First-principles data

formula  case  method  remark  arithmetic mean of the Br-Ga ICOHP over added Br atoms bonded to 1 Ga [eV]  ⟨ICOBI⟩(Br–Ga), added Br, CN_Ga = 1
HBr/β-Ga2O3(010) (reconstructed, initially bare, HBr coverage 7.3 nm⁻²)  A = 1.37 nm² per surface cell  r2SCAN+rVV10  a rebuilt layer, which a real surface needn't reach; from a provisional projection  -6.02  0.84